DFT results

| crystal | symmetry | system | functional | work function φ [eV] |
|---|---|---|---|---|
| BiSr3F4 | P4/mmm | (201) slab | r²SCAN | 2.46 |
| Sc5Ge3 | P63/mcm | (0001) slab | r²SCAN | 2.63 |
| Y3Zn2Al2Si4 | P63/mmc | (0001) surface | r²SCAN | 4.23 |
| WTi3 | Fm-3m | (310) slab | r²SCAN | 3.59 |